Computed values

[PET-MAD-S 1.6 (machine-learned potential)] InGa4N2As3 in R3m, +1.2% uniaxial strain along [11-20]: mean atomic volume = 19.0 Å³/atom
[HSE06] rhombohedral Al4CrPt2 in R-3m, No. 166: heat of formation = -0.97 eV per atom
[SCAN] trigonal SSe7Sn3Ta in P3m1, No. 156, biaxial ε∥ = -0.5%, (0001) plane: density of states within about 0.4 eV of the Fermi energy = 0.201 states/eV per atom
[r2SCAN] monoclinic GeMn16Sn in C2/m, No. 12, uniaxial strain ε = +1.2% along [010]: mean atomic volume = 11.3 Å³/atom